First-principles data

## partially Cl-substituted Si(100)-(2×1) with one OH and one H per dimer and all OH on the same side of the row, 3.4 OH nm⁻² exchanged for Cl, periodic surface cell, 1.18 nm² in area
r2SCAN+rVV10 results
remark: this method missed its lab check on level shifts
modification-induced vacuum level shift, measured against the potential deep inside the slab: 0.97 eV

## α-quartz SiO2, N_O-F_i complex, charge -1, spin 1/2, about C1 symmetry, nucleus: O with 2 Si at 1.61 to 1.62 Å, 2.8 Å from the atom with the most spin
hybrid DFT (HSE06) results
isotropic ¹⁷O HFCC: -3.49 MHz
A_dip(¹⁷O) (A∥ = A_iso + 2A_dip): -3.24 MHz
¹⁷O CQ: -5.67 MHz
η: 0.17
Voronoi atomic spin population ρ: 0.015 electrons
l = 0 projected spin population in the atom's PAW sphere: 0.001 electrons

## gas-phase reaction WOF4(thf) → WOF4 + THF, thf: tetrahydrofuran
CCSD(T)//PBE0-D3(BJ) results
BDE at 298 K: 106.4 kJ/mol

## polar orthorhombic (Pca21) ZrO2 with Mn on 3.12% of the cation sites and compensating vacancies on 1.56% of the O sites, zero pressure, single Zr31MnO63 SQS realization, uniform (no nucleation or domain walls) switching through the tetragonal phase
HSE06 on r2SCAN+rVV10 geometries results
remark: not checked against measurements
ferroelectric switching energy barrier: 31.2 meV per formula unit

## the aqueous cleavage of the B-O bond of B(OH)2-OSi(OH)3 (a cluster model of borosilicate glass) by F⁻ with NH4⁺, 3 further explicit waters, etchant at 1 mol/L, its parts already together, associative path
LC-ωPBE-D3(BJ)/SMD//B3LYP-D4 results
remark: this method missed its lab check; the change with temperature is unreliable
common logarithm of the transition-state theory (TST) rate per bond per second with 1 molar pre-associated etchant at 80 °C: 1.4

## HCHO adsorbed on the Al-terminated Al3Ta(110) surface
detailed balance with unit sticking on RPBE//rev-vdW-DF2 results
remark: the same calculation in rev-vdW-DF2 missed its lab check on binding energies
lg(k_des/s⁻¹) at T = 200 °C: 9.1
lg(k_des/s⁻¹) at T = 300 °C: 10.5
lg(k_des/s⁻¹) at T = 400 °C: 11.5

## Zr [P63/mmc], Ru migration by the interstitial mechanism
optB86b-vdW on r2SCAN geometries results
remark: not checked against measurements
dissolution energy of Ru at the rate-limiting saddle point (reference: bulk ruthenium): 1.10 eV

## amorphous In-Ga-Zn-O (In:Ga:Zn = 3:2:1), In atom (bonded to 5 O; 2.99 Å from the defect) at an O vacancy (charge +2; the missing O was bonded to 2 In and 1 Ga; nearest metals In at 2.2 Å, Ga at 2.3 Å, In at 2.6 Å, In at 3.0 Å and Ga at 3.4 Å)
LAK on r2SCAN geometries results
remark: such values missed their lab check, which had only other elements; a learned potential made the glass
C_Q(¹¹⁵In): 190 MHz

## amorphous InGaZnO4 of low density (4.75 g/cm³), In atom (bonded to 5 O; 3.59 Å from the defect) at an O vacancy holding one H (charge +1; as H on metal; the missing O was bonded to 2 In and 1 Zn; nearest metals In at 1.7 Å, In at 2.4 Å, Ga at 3.1 Å, Zn at 3.3 Å and In at 3.6 Å)
HSE06 on r2SCAN geometries results
remark: such values missed their lab check, which had only other elements; a learned potential made the glass
C_Q(¹¹⁵In): 372 MHz

## m-HfO2, B_i, charge +3, atom: O with 1 B at 1.43 Å and 3 Hf at 2.18 to 2.32 Å, 1.4 Å from the defect
DFT (r2SCAN) results
QTAIM atomic charge of O in the ground state: -1.49 e
shift in the QTAIM atomic charge of O from its value in the defect-free crystal: -0.20 e

## Ag at the Σ17 (410)[001] symmetric tilt grain boundary in fcc Cu, substituting on the most compressed Cu site, one solute atom per 0.79 nm²
DFT (r2SCAN) results
remark: this method missed its lab check
ΔE_seg (bulk Cu substitutional reference, negative = exothermic segregation): 0.32 eV

## Ti substituting for Si at the coincidence interface of C54 TiSi2(001) with two sheets of graphene, one antisite atom per 0.59 nm², matched at 1:4 surface cells, rotated by 0.1°, graphene strained by -2.8% and -3.4%, with a the shortest axis and c the longest
rev-vdW-DF2 results
remark: the same calculation in r2SCAN missed its lab check; an idealized interface, with no sites tried inside the graphene
Rice–Wang ΔW_sep per antisite atom, antisite on the TiSi2 fracture surface (negative = embrittling): 0.00 eV

## CuAu-I ordered InGaAs2 [P-4m2], As on In's site, net spin 0 μB at charge +2 and 1 μB at charge +1
DD-r2SCAN + one-dimensional multiphonon theory with HSE06 coupling results
remark: such values missed their lab check badly, and real capture can be far faster
direct MPE electron capture cross section at 300 K (initial charge +2): 1.8e-13 cm²

## the reaction CH3C(O)CHCCH2* + O* → CH3C(O)CHCCH* + OH* on Mo(321)
optB88-vdW//rev-vdW-DF2 results
remark: the same calculation in rev-vdW-DF2 missed its lab check
ΔE‡ from the separately adsorbed reactants: 1.26 eV

## the aqueous cleavage of the Si-C bond of Si(OH)3-CH=CH2 (a cluster model of a low-k film, as made or after a plasma) by HF, 3 further explicit waters, etchant at 1 mol/L, associative path
LC-ωPBE-D3(BJ)/SMD//B3LYP-D4 results
remark: this method missed its lab check; the change with temperature is unreliable
log10 of the per-bond transition state theory rate in s⁻¹ at 80 °C in 1 M etchant: -9.6

## two-atom system of uncharged N and I in free space, lowest electronic state found, head-on collision, vs. center-of-mass energy
scalar-relativistic Hartree-Fock results
remark: not checked against measurements
r_min at 1000 eV: 0.4596 angstrom
r_min at 3000 eV: 0.2927 angstrom